DFT results

[ωB97X-D3(BJ)] gaseous RuF2(OH), name: difluoro(hydroxo)ruthenium: central atom–ligand distance d(Ru–F) = 1.859 Å, Ru–O separation = 1.862 Å, bond angle ∠(F–Ru–F) = 161 deg, smallest F–Ru–O bond angle = 99 deg, ∠(F–Ru–O)_max = 100 deg
[detailed balance with unit sticking on optB88-vdW//rev-vdW-DF2] HCN adsorbate on Mo₅Si₃(110), Si-terminated (remark: the same calculation in rev-vdW-DF2 missed its lab check on binding energies): log₁₀ of the desorption rate coefficient in s⁻¹ at 200 °C = 0.8, log₁₀ of the desorption rate coefficient in s⁻¹ at 300 °C = 3.6, log₁₀ of the desorption rate coefficient in s⁻¹ at 400 °C = 5.5
[ωB97M-V//ωB97X-D3(BJ)] MoCl₂I⁺ → I⁺ + MoCl₂ in the gas phase (remark: not checked against measurements; includes a large, rough spin-orbit shift): dissociation energy at 0 K = 3.98 eV
[r²SCAN] zincblende Al₀.₇₅Sc₀.₂₅N with 12.5% La cation substitution, zero pressure, one Al₃₀Sc₁₂La₆N₄₈ SQS (remark: not checked against measurements): total energy relative to the wurtzite structure = 88.2 meV per formula unit
[PBEsol on HSE06 geometries] h-BN, vacancy–H defect pair (v_N–Hᵢ), at the measured lattice, charge +1, spin 1/2, about Cs symmetry, nucleus: B with 1 H at 1.22 Å and 2 N at 1.42 Å, 2.77 Å from the atom with the most spin (remark: this charge is never the stable one): ¹¹B isotropic HFCC = 80.3 MHz, dipolar hyperfine coupling T of ¹¹B (A∥ = a_iso + 2T) = 8.94 MHz, boron-11 quadrupole coupling constant (QCC) = 3.81 MHz, Voronoi spin population of the atom = 0.062 electrons
[rev-vdW-DF2//r2SCAN+rVV10] Si(100)-(2×1) slab fully Cl-capped at the dimers, one Cl per dimer atom, etch step (*Si)2(*SiCl)Si• + HBr(g) → (*Si)2(*SiCl)SiBr + H(g) (the dangling bond taking Br from HBr), lateral cell area of 1.18 nm² (remark: not checked against measurements): adsorption energy E_ads prior to reaction, with negative values for exothermic adsorption = -0.28 eV, reaction energy from the separated reactants to the separated products = 0.44 eV, E(adsorbed products) − E(separated reactants) = 0.37 eV, desorption energy of the gaseous reaction product = 0.07 eV
[PBEsol with a finer k-mesh on r2SCAN+rVV10 geometries] short-circuited Mo(110)/HfO₂(001)/Mo(110) capacitor with a polar Pca2_1 film, 8 cation layers thick, bcc Mo strained to match the film, single domain with abrupt interfaces, polarization relative to cubic fluorite (remark: the same calculation in r2SCAN+rVV10 missed its lab check; includes any change in the interface's bonding): change in the interfacial barrier E_C − E_F on ferroelectric switching (P away from minus toward the electrode) = -0.24 eV
[r2SCAN+rVV10] wurtzite GaN with Sc on 41.7% of the cation sites, with the dopants filling whole columns along c, stress-free, Ga28Sc20N48 cell (remark: not checked against measurements): kt2 (electromechanical coupling) = 13.1 %
[r²SCAN] amorphous indium gallium oxide with an atomic In:Ga ratio of 1:5, Ga atom (bonded to 4 O; 3.94 Å from the defect) at an O vacancy (charge 0; the missing O was bonded to 1 In and 3 Ga; nearest metals Ga at 1.3 Å, In at 2.2 Å, Ga at 2.4 Å, Ga at 3.0 Å and In at 3.5 Å) (remark: not checked against measurements; a learned potential made the glass; with the core hole its sign may differ): initial-state Ga 1s core-level shift (CLS) from the mean Ga binding energy in the defect-free film = 0.21 eV, defect-induced initial-state shift in the Ga 1s binding energy of the same atom = 0.05 eV
[HSE06] Hf adatom on freestanding monolayer 1T-SnS₂ (remark: depends on the cell's size; the same atoms are lower as another defect; not checked against measurements): formation energy in the 0 charge state from hcp Hf = 0.06 eV
[ωB97M-V//ωB97X-D3(BJ)] gas-phase silylation reaction ScCl₃ + SiH₄ → Sc(SiH₃)Cl₂ + HCl (remark: not checked against measurements): enthalpy of reaction at 298 K = 220.8 kJ mol⁻¹, Gibbs free energy of reaction at 100 °C and 1 bar = 211.1 kJ mol⁻¹, Gibbs free energy of reaction at 200 °C and 1 bar = 208.8 kJ mol⁻¹, Gibbs free energy of reaction at 300 °C and 1 bar = 206.3 kJ mol⁻¹, Gibbs free energy of reaction at 400 °C and 1 bar = 203.8 kJ mol⁻¹
[transition-state theory on r2SCAN+rVV10] Mo (110), bare, reaction Hf(NEtMe)4 → C12H31HfN4* + H* (by C-H scission; Hf(NEtMe)4 = tetrakis(ethylmethylamido)hafnium), 1.12 nm² slab cell, gas phase at 10 Pa (remark: this method missed its lab check on sticking probabilities; crowded by its periodic images): log10(r_net / s⁻¹) per site at 150 °C, competing reactions neglected = 4.1, log10(r_net / s⁻¹) per site at 250 °C, competing reactions neglected = 4.1, log10(r_net / s⁻¹) per site at 350 °C, competing reactions neglected = 4.0, log10(r_net / s⁻¹) per site at 450 °C, competing reactions neglected = 4.0
[one-shot HSE06 on r2SCAN+rVV10 orbitals and geometries] a free-standing (101) film of 8 cation layers cut from polar orthorhombic (Pca21) ZrO2, polar axis c, with 3 × (O replaced by 2 F) on each face per 37 Å² cell (remark: not checked against measurements): relative energy of the parent bulk polymorph, referenced to bulk monoclinic P21/c = 62.4 meV per cation
[ωB97M-V//ωB97X-D3(BJ)] gaseous SnH2(NMe2), name: (dimethylamido)dihydridotin (remark: not checked against measurements): adiabatic IP = 6.64 eV, electron affinity (vertical) = 1.23 eV, adiabatic electron affinity EA_ad = 1.89 eV, first VDE of the corresponding monoanion = 2.58 eV
[PBEsol on r2SCAN+rVV10 geometries] short-circuited Mo(110)/Hf₀.₅Zr₀.₅O₂(001)/Mo(110) capacitor with a polar Pca2_1 film, 8 cation planes thick, ordered alloy, bcc Mo strained to fit the film, abrupt single-domain model, polarization counted from cubic fluorite, with 1 O removed for each outermost cation at its top interface, polarized toward the top interface (remark: not checked against measurements): Δ(E_CBM − E_F) at the top interface relative to the stoichiometric termination = -0.82 eV
[HSE06 on r2SCAN+rVV10 geometries] wurtzite Al0.67Sc0.33N with La on 8.33% of the cation sites, (0001) film at -3% biaxial strain, one quasi-random Al28Sc16La4N48 cell, uniform polarization reversal through the layered hexagonal structure (remark: not checked against measurements): polarization switching barrier = 453.0 meV per formula unit
[r2SCAN+rVV10] BMe3 adsorbed on Ru(0001), with a quarter layer of O in hcp hollows (2×2), molecularly adsorbed at 0.99 per nm²: shortest B-O bond length between adsorbate and surface = 1.64 Å, maximum change in B–C bond length upon adsorption = 0.069 Å, maximum change in C–H bond length upon adsorption = 0.043 Å
[r²SCAN] Al₃Sc(111) / TaN(0001) (WC type, Ta-terminated) coincidence interface containing interstitial C, most favorable segregation site, 1 solute per 0.87 nm², supercell with 1:4 surface cells, rotation angle 0°, in-plane strains in TaN of -1.6% and -1.6% (remark: an idealized interface, with no sites tried inside the TaN): d_min(C-Al) at the C solute = 1.98 Å, d_min(C-Sc) at the C solute = 2.12 Å, d_min(C-Ta) at the C solute = 2.16 Å, C solute Voronoi volume = 9.4 Å^3
[r2SCAN + dilute-defect thermodynamics with r2SCAN vibrations] CaSi₂ (R-3m), Si interstitial, silicon split-interstitial pair centered on an silicon lattice site, approx. ⟨010⟩-oriented (remark: not checked against measurements): log₁₀ of the thermal-equilibrium defect concentration per lattice site at 400 °C at exact stoichiometry = -15.2, log10 of the equilibrium defect site fraction (per lattice site) at 400 °C, 0.2 at.% Ca excess = -19.6, log10 of the equilibrium defect site fraction (per lattice site) at 400 °C, 0.2 at.% Si excess = -13.0
[r²SCAN] single F-for-O substitution in an amorphous InGaZnO₄ model obtained by cooling at 270 K ps⁻¹, +1 charge state, F as fluoride coordinated to Ga (1.90 Å) and In (2.24 Å) (remark: a learned potential made the glass): wavenumber of the highest harmonic normal mode of the defect in a frozen host = 430 cm⁻¹, Bader charge q_Bader of that F = -0.78 e
[r2SCAN ΔSCF on r2SCAN+rVV10 geometries] (101) face of alpha-cristobalite SiO₂ carrying 4.9 hydroxyls per square nanometre as single silanols, surface O atom (bonded to Si, and to Al of the adsorbate; 0.3 Å below the adsorbate-free surface's top heavy atom) beside the adsorbed product of the step O-AlEt2* + H2O → O-AlEt(OH)* + C2H6 (earlier: AlEt3 monomer binds at O-H and loses Et as C2H6), surface coverage 0.61 nm⁻² (remark: its lab check passed, but had no case like this; the product may have lower forms): O 1s XPS peak position on a binding-energy scale zeroed at the adsorbate-free surface's vacuum level and calibrated with one measured line = 536.76 eV, XPS chemical shift of O 1s from the substrate component = -1.21 eV, initial-state contribution to the O 1s core-level shift relative to the substrate peak = -1.15 eV, final-state contribution to the O 1s core-level shift relative to the substrate peak = -0.06 eV
[transition-state theory on optB88-vdW//r2SCAN+rVV10] amorphous HfO₂ surface with an OH density of 6.7 nm⁻², reaction [C2H5S]* + HfCl4 → Cl* + [C2H5S]HfCl3 at a full inhibitor layer of ethanethiol (bound by EtSH + OH* → C2H5S* + H2O; 3.3 per nm²), less one molecule per cell,, 1.19 nm² slab cell, gas phase at 10 Pa (remark: not checked against measurements; from a constrained structure, not a true saddle; one patch of a glass that a learned potential made; the true top may be higher; with estimated vibrations): activation energy of the reaction from the adsorbed state, from the local Arrhenius slope at 250 °C = 1.06 eV, log10(k/s⁻¹) from the adsorbed state at 250 °C = 2.9, log10 of the reactive sticking probability at 250 °C = -0.2
[HSE06 ΔSCF on r2SCAN+rVV10 geometries] hydroxylated α-Al₂O₃(0001) slab carrying 15.3 bridging OH groups per square nanometer of surface, surface O atom (bonded to 2 Al, and to Mo of the adsorbate; level with the adsorbate-free surface's top heavy atom; one of 3 alike) beside the adsorbed product of the step O-H* + (O)2MoF4* → (O)3MoF3* + HF (earlier: MoF6 binds at O-H and loses F as HF, then the grafted group loses F as HF to another O-H), surface coverage 0.73 nm⁻² (remark: its lab check passed, but had no case like this; the product may have lower forms): O 1s XPS peak position on a binding-energy scale zeroed at the adsorbate-free surface's vacuum level and calibrated with one measured line = 534.98 eV, XPS chemical shift of O 1s from the substrate component = 0.83 eV
[r2SCAN + one-dimensional multiphonon theory with HSE06 coupling] diamond-cubic Ge, C–vacancy defect pair (C_Ge–v_Ge), total magnetic moment 2 μB for q = -2 and 1 μB for q = -3 (remark: the spin is unsure; depends on the cell's size; one charge would lose its carrier to a band; such values missed their lab check badly, and real capture can be far faster): electron capture cross-section σ_n at 300 K via direct multiphonon emission, defect charge q = -2 before capture = 1.8e-19 cm²